According to GGA-PBE, the (010) surface of fergusonite LaNbO4 (space group C2/c) (11.4 Å film) has an ionization potential of 6.65 eV.

According to LDA, the (11-20) surface plane of Au3AgIn intermetallic (space group P3m1, no. 156) (slab thickness = 6.9 Å) has a density of states N(E) averaged over approximately EF ± 0.2 eV of 0.396 states/eV per atom.

According to GGA-PBEsol, the (100) surface plane of MgPb intermetallic (space group Pmma, no. 51) (slab thickness = 16.0 Å) has a ⟨dNN⟩ of 3.181 Å, a slab thickness between the outermost nuclei of 13.31 Å and a minimum atomic pair distance r_min of 3.179 Å.

According to GGA-PBE, hafnium-site yttrium (YHf) in hafnium niobium carbide HfNbC2 (space group P4/mmm, no. 123) (substitution level 1/8) has a density of states N(E) averaged over approximately EF ± 0.4 eV of 0.273 states/eV per atom.

Measurements on GaN (P63mc) find an ionisation energy of 7.5 eV (p-type; sum of electron affinity and band gap). According to LDA, the (10-10) surface plane of gallium nitride GaN (slab thickness = 11.2 Å) has an ionization potential of 6.04 eV.

According to rVV10, tellurium-site iodine (ITe) (site 2 of 2) in Hf4TaS6Te4 (space group P-3m1, no. 164) (substitution level 1/16) has a density of states N(E) averaged over approximately EF ± 0.4 eV of 0.388 states/eV per atom.

According to GGA-PBE, As substituting for Sb (7-fold site) in Mo3Sb7 (space group Im-3m) (1 in 28) (remark: doubtful) has a density of states N(E) averaged over approximately EF ± 0.4 eV of 0.707 states/eV per atom.

As measured, LiNbO3 (R3c) has an electron affinity of 1.5 eV. According to GGA-PBE, ferroelectric LiNbO3 (11-20) (space group R3c, no. 161) (slab thickness = 5.2 Å) has an electron affinity of 3.42 eV.